DFT results

compound; space group; theory; remark; highest phonon wavenumber at q = 0 (without LO–TO splitting) [cm⁻¹]
trigonal As2Ga3P; P3m1; MACE-MPA-0 (machine-learned potential); without LO-TO splitting; 343